An O atom (bonded to 2 In and 1 Ga; 2.96 Å from the defect) at an O vacancy with one H 3.7 Å away (charge -1; as H on metal; the missing O was bonded to 1 In and 2 Ga; the metals nearest to the vacant site are In at 1.5 Å, In at 2.0 Å, In at 2.4 Å, In at 3.3 Å and Ga at 3.3 Å) in a-In-Ga-O (cation ratio In:Ga = 1:1) was studied in LAK on r2SCAN geometries (remark: such values missed their lab check; a learned potential made the glass; it may ionize in a larger cell; metals trap two of the electrons, and in HSE06 such forms are almost never as stable as charge +1), where its C_Q (e²qQ/h) of ¹⁷O equals 5.10 MHz.
Co/Si-terminated CoSi(100) with one Si atom 3.0 Å below the surface replaced by Pd was studied in BEEF-vdW on rescaled rev-vdW-DF2 geometries (remark: the same calculation in rev-vdW-DF2 missed its lab check on pure metals; the clean slab may be magnetic), where its substitution energy E<sub>sub</sub> (Pd on the Si site, elemental solid reference states) equals 2.20 eV.
A zirconium dopant on a lanthanum site neighboring a hafnium dopant on a lanthanum site in A-lanthanum oxide (charge +2, on the O site with 4 La at 2.37 to 2.45 Å, atom: O with 1 Hf at 2.16 Å, 1 Zr at 2.16 Å and 2 La at 2.53 Å, 2.2 Å from the defect) was studied in PBEsol ΔSCF on r2SCAN geometries (remark: such values missed their lab check), where its O 1s binding energy shift with respect to the corresponding site in the pristine bulk equals 0.59 eV and its O 1s core-level shift with respect to the site-averaged pristine bulk value equals 0.71 eV.
Within r2SCAN+rVV10, the reaction Si-H* + VCl4 → Si-VCl3* + HCl (ligand exchange on a hydrogen-ended surface) on H-passivated Si(100)-(2×1), each dimer atom bonded to one H (in-plane supercell area 1.18 nm²) is found to have a TS distance between the H and Cl atoms that become bonded of 1.53 Å, a TS distance between the V and Si atoms that become bonded of 2.58 Å, a TS bond length of the Si–H bond that is cleaved of 1.87 Å, a TS bond length of the V–Cl bond that is cleaved of 2.53 Å and a lower bound on the size of the imaginary frequency along the reaction coordinate at the TS of 434 1/cm.
A vacant germanium site neighboring a boron dopant on a germanium site in zinc-blende SiGe (F-43m) (atomically ordered alloy, net magnetization 0 μB/cell (q = -1), 1 μB/cell (q = -2), metastable structure at q = -1) was studied in DD-r2SCAN (remark: the same atoms are lower as another defect; the spin is unsure; the pair isn't bound at some charges; such values missed their lab check), where its full width at half maximum of the emission band at 0 K for electron capture at charge -1 equals 0.11 eV and its photoluminescence linewidth at 0 K for recombination of a valence-band hole with the defect in charge state -2 equals 0.13 eV.
Within DFT-HSE06, a copper dopant on an aluminum site in Al3 Ga1 P4 (P-43m) (chemically ordered alloy) is found to have a shortest Cu–P bond length, q = -2 of 2.31 Å and a Cu displacement from the ideal lattice site, charge state -2 of 0.01 Å.
polar orthorhombic (Pca21) HfO2 with Sr on 6.25% of the cation sites and compensating vacancies on 3.12% of the O sites ((001) film at -2% biaxial strain, one quasi-random Hf30Sr2O62 cell, uniform polarization reversal with the polar and spacer layers swapping roles) was studied in HSE06 on r2SCAN+rVV10 geometries, where its calculated band gap E<sub>g</sub> (at the transition state) equals 5.56 eV.
Within HSE06 on r2SCAN geometries, an O atom (bonded to 3 In; 2.85 Å from the defect) at interstitial H (charge -1; as a hydroxyl; nearest metals In at 2.5 Å, In at 2.6 Å, In at 2.8 Å, In at 3.0 Å and In at 3.3 Å) in a-In-Ga-O (cation ratio In:Ga = 3:1) (remark: such values missed their lab check; a learned potential made the glass; it may ionize in a larger cell; metals trap two of the electrons, and in HSE06 such forms are almost never as stable as charge +1) is found to have a C_Q (e²qQ/h) of ¹⁷O of 4.84 MHz.
An O atom (bonded to 2 In and 1 Zn at 1.91 to 2.02 Å) in amorphous In-Ga-Zn oxide (In:Ga:Zn = 5:1:3) (defect-free, quenched sample 5) was studied in LAK on r2SCAN geometries (remark: such values missed their lab check; a learned potential made the glass), where its C_Q (e²qQ/h) of ¹⁷O equals 5.17 MHz.
C on O's site next to Si on Al's site in α-Al2O3 (R-3c) (charge -3, atom: C with 1 Si at 1.70 Å and 3 Al at 1.88 to 1.96 Å, part of the defect) was studied in PBEsol ΔSCF on r2SCAN geometries (remark: such values missed their lab check; less sure, as charge may have moved towards the hole), where its ΔE<sub>B</sub>(C 1s) relative to C_Al (q = +1) equals -12.72 eV.
a single Co adatom on Ru(0001) with Mo in a quarter of its top layer was studied in r2SCAN+rVV10 (remark: the added element's arrangement is assumed), where its d(ad–Ru), shortest, most stable site equals 2.42 Å, its z<sub>ad</sub> − z<sub>top</sub>(clean) at the lowest-energy site equals 1.82 Å, its Bader charge at the lowest-energy site equals 0.20 e and its absolute value of the Hirshfeld-projected spin moment on the adatom, most stable site equals 2.29 Bohr magnetons.
Within DFT-r2SCAN, an O atom (bonded to 1 In and 3 Zn; 3.17 Å from the defect) at interstitial H (charge -1; as H on metal; nearest metals Zn at 1.7 Å, Zn at 1.8 Å, Zn at 2.9 Å, Zn at 2.9 Å and In at 3.1 Å) in amorphous mixed oxide of indium, gallium and zinc in the atomic proportions 5:1:6 (remark: not checked against measurements; a learned potential made the glass; usually not the lowest form at this charge; without the cell's charged background, about 0.2 eV higher per unit of positive charge; with the core hole its sign may differ) is found to have an initial-state contribution to the O 1s binding energy shift from the average over O atoms in the defect-free film of 0.13 eV and an initial-state O 1s core-level binding energy shift relative to the same atom in the defect-free structure of 0.01 eV.
Within PBEsol on r2SCAN+rVV10 geometries, RP-phase Sr<sub>4</sub>Zr<sub>3</sub>O<sub>10</sub> (epitaxial (001) film at +2% misfit strain, P21/c symmetry, axes referred to the undistorted Ruddlesden-Popper cell, a ≤ b) (remark: not checked against measurements; the Ruddlesden-Popper cell can't hold tilts that may lower it) is found to have an average Born effective charge of Sr along the a axis of 2.44 e, a mean Born charge of strontium in the b direction of 2.44 e, a site-averaged BEC of Sr along c of 2.56 e, an average Born effective charge of Zr along the a axis of 5.80 e, a mean Born charge of zirconium in the b direction of 5.80 e and a site-averaged BEC of Zr along c of 5.60 e.
Within r2SCAN on r2SCAN+rVV10 geometries, a C atom (bonded to 3 H and C; one of 2 alike) of intact adsorbed HNEt2 on bare Cu(111) slab (areal coverage of 1.14 per square nanometer) is found to have a ground-state q<sub>Bader</sub>(C) of 0.01 e and a range of initial-state C 1s core-level shifts among like atoms (max − min) of 0.14 eV.
the second transition state in the aqueous cleavage of the Si-N bond of SiF3-N(SiH3)2 (a cluster model of silicon nitride) by H2O2 (keeping its O-O bond) (3 further explicit waters, etchant at 1 mol/L, associative path; at this point: H transfer) was studied in B3LYP-D4/C-PCM, where its Si–N distance to the leaving group equals 1.720 Å and its abs(ν<sub>imag</sub>) equals 64 1/cm.
Within DFT-r2SCAN, a germanium dopant on an yttrium site in cubic yttrium oxide (Y site surrounded by 6 O atoms averaging 2.28 Å away, m<sub>tot</sub>(q = +1) = 0 μB, m<sub>tot</sub>(q = 0) = 1 μB) (remark: one charge is never the lowest (negative U)) is found to have a ΔQ in the one-dimensional configuration coordinate diagram (+1/0) of 4.58 amu^½ Å and a largest atom displacement on changing charge state, +1/0 of 0.83 Å.
Within r2SCAN-D4//ωB97X-D3(BJ), the prereactive complex in the gas-phase abstraction reaction of O atoms with GeH<sub>4</sub> forming GeH<sub>3</sub> and OH (S = 1) (remark: not checked against measurements) is found to have a relative enthalpy at 298 K (vs. separated reactants) of -4.1 kJ mol⁻¹.
the sublimation In2(C8H18As)2(Et)4(s) → In2(C8H18As)2(Et)4(g) (C8H18As has SMILES CC(C)(C)[As-]C(C)(C)C) (molecular crystal, space group P2/c, 2 formula units per primitive cell) was studied in PBE0-D4//rev-vdW-DF2 (remark: the same calculation in rev-vdW-DF2 missed its lab check on differences between like compounds), where its sublimation enthalpy ΔH<sub>sub</sub> at 298 K equals 125.0 kJ mol⁻¹.
Within DFT-HSE06, an interstitial iron atom in 3C-silicon carbide (F-43m) (in the most stable geometry along its diffusion pathway) (remark: not checked against measurements) is found to have a one third of the trace of the isotropic elastic dipole tensor, Tr(P)/3, in the +2 charge state with the Fermi energy at the valence-band edge (positive if the defect expands the lattice) of 8.4 eV.
The band of the rock of CH3 bonded to Si (mixed with the antisymmetric Si-C stretch of CH3 bonded to Si; the lower in wavenumber of 2 such; one mode per cell) at the reacting site after the step O-H* + SiMe3(OEt) → O-SiMe2(OEt)* + CH4 on SiO<sub>2</sub> (amorphous, surface OH: 4.1 nm⁻²) (1.5 nm² per periodic cell) was studied in DFT-PBEsol (remark: not checked against measurements; one small patch, and a learned potential made the glass; the product may have lower forms), where its integrated IR absorption intensity per cell, polarised along the surface normal equals 3.8 km/mol.
ZrN (zirconium nitride) (Fm-3m) ([1-10] shear on (110) at fixed hydrostatic p = 8 GPa, other σ<sub>ij</sub> relaxed, σ and ε taken with respect to the unsheared state at p) was studied in DFT-r2SCAN (remark: past the first instability in r2SCAN), where its enthalpy change on shearing to 14% strain at constant pressure equals 164.1 meV per atom, its enthalpy change on shearing to 17.5% strain at constant pressure equals 242.1 meV per atom, its enthalpy change on shearing to 21% strain at constant pressure equals 322.1 meV per atom and its enthalpy change on shearing to 24.5% strain at constant pressure equals 401.0 meV per atom.
Within DFT-PBEsol, Hf<sub>0.5</sub>Zr<sub>0.5</sub>O<sub>2</sub>, orthorhombic Pbca, antipolar, V_O site fraction 1.56%, uncompensated (coherent with the (001) plane of the polar phase at +2% biaxial strain, in its own most stable orientation, one SQS supercell (Hf<sub>16</sub>Zr<sub>16</sub>O<sub>63</sub>)) (remark: not checked against measurements) is found to have a film energy relative to the polar orthorhombic phase (Pca2_1) film of -20.4 meV per formula unit.
A fluorine dopant on an oxygen site neighboring an aluminum dopant on a titanium site in tetragonal strontium titanate (I4/mcm) (charge +1, spin 1/2, on the O site with 4 Sr and 2 Ti at a mean 2.49 Å, about C1 symmetry, nucleus: F with 1 Al at 2.00 Å, 1 Ti at 2.20 Å and 2 Sr at 2.64 to 2.72 Å, part of the defect, 2.64 Å from the atom with the most spin) was studied in DFT-HSE06 (remark: some of the distortion may be the host's own; in a test radical the isotropic part was over 25% off the all-electron value), where its ¹⁹F principal hyperfine coupling constant (smallest in magnitude) equals -14.8 MHz, its intermediate-magnitude principal value of the ¹⁹F hyperfine tensor equals -17.3 MHz, its ¹⁹F principal hyperfine coupling constant (largest in magnitude) equals -18.2 MHz and its core spin-polarization component of the ¹⁹F isotropic HFCC equals 1.36 MHz.
Within r2SCAN+rVV10, Mn_4 cluster on bare TiSi<sub>2</sub>(001) with the C54 (Strukturbericht) structure (remark: the thin slab distorts; the surface is metastable, as it has a lower form; this method missed its lab check; reactions weren't searched for, so a lower one may exist) is found to have an energy difference E(surface bonds broken) − E(lowest intact form) of -2.49 eV.
Within RPBE, interfacial F at coincident Cu(111)/Ti(0001) (A = 0.66 nm² per solute, coincidence lattice of 4:3 surface meshes, azimuthal rotation 30°, Ti strained by -0.6% and -0.6%) (remark: the same calculation in r2SCAN missed its lab check; an idealized interface, with no sites tried inside the Ti; the conductor would break within itself first) is found to have a free-surface minus interface segregation energy per solute atom (Rice-Wang, negative = embrittling), with the solute on the Ti fracture surface of -2.46 eV.
An O atom (bonded to 2 In and 2 Ga; to 1 In and 2 Ga without the defect; 3.63 Å from the defect) at interstitial H (charge -1; as a hydroxyl; nearest metals In at 2.3 Å, Ga at 2.5 Å, Ga at 2.6 Å, Ga at 2.7 Å and Zn at 3.0 Å) in amorphous mixed oxide of indium, gallium and zinc in the atomic proportions 2:3:1 was studied in LAK on r2SCAN geometries (remark: such values missed their lab check; a learned potential made the glass; metals trap two of the electrons, and in HSE06 such forms are almost never as stable as charge +1; includes a lasting rearrangement of the glass), where its C_Q (e²qQ/h) of ¹⁷O equals 2.52 MHz.
Within PBEsol on r2SCAN geometries, La migration by the vacancy mechanism in Ag (Fm-3m) (on Ag's site, paired with a vacancy of Ag) (remark: the same calculation in r2SCAN missed its lab check on differences between solutes) is found to have a Q with thermal equilibrium vacancies of 1.29 eV and an activation energy of diffusion at a fixed vacancy concentration of 0.30 eV.
Within DFT-HSE06, wurtzite Zn0.67Mg0.33O with Sc on 8.33% of the cation sites and compensating vacancies on 4.17% of the cation sites (stress-free, one quasi-random Zn26Mg16Sc4O48 cell, single domain) (remark: not checked against measurements) is found to have an e<sub>31</sub> of -0.43 C m⁻², an e<sub>15</sub> of -0.31 C m⁻² and an effective piezoelectric stress coefficient e<sub>31</sub>,f of a clamped film of -1.82 C m⁻².
the elementary step RhCl(CO)<sub>2</sub>* → RhCl(CO)* + CO* over the Al/Rh termination of RhAl(110) after deposition of 15.8 Al atoms per nm² (slab cell with a surface area of 1.01 nm²) was studied in optB88-vdW//rev-vdW-DF2 (remark: the same calculation in rev-vdW-DF2 missed its lab check on clean surfaces' barriers; the barrier may be far too high, as the path may not begin at the reactant's lowest pose; the saddle has no imaginary mode on a rigid slab; the surface itself rearranges), where its transition-state level on the energy profile, with the gas-phase reactant as zero equals -3.72 eV.
A scandium dopant on a hafnium site neighboring a nitrogen dopant on an oxygen site in HfZrO<sub>4</sub> (HZO) (Pc) (spin-1/2 center of approximate C1 symmetry in the +3 charge state, on the O site bonded to 2 Hf and 1 Zr (mean bond length 2.11 Å), polar o-phase, Hf and Zr ordered on alternate (001) planes) was studied in r2SCAN on HSE06 geometries, where its integrated spin density summed over all Hf sites equals 0.00 electrons, its integrated spin density summed over all N sites equals 0.55 electrons, its integrated spin density summed over all O sites equals 0.42 electrons, its integrated spin density summed over all Sc sites equals 0.01 electrons and its integrated spin density summed over all Zr sites equals 0.02 electrons.
a single Pt adatom on bare monoclinic ZrO2(-111) was studied in rev-vdW-DF2 (remark: the same calculation in r2SCAN+rVV10 missed its lab check on barriers; the adatom is metastable, as it's lower once it enters or rearranges the surface; it may sink or react before it hops), where its surface migration energy by the hopping mechanism, easiest direction equals 0.889 eV.
Within ωB97X-D3(BJ), gaseous NbF4(OiPr) (name: tetrafluoro(isopropoxo)niobium) is found to have a widest F–Nb–O angle of 113 °.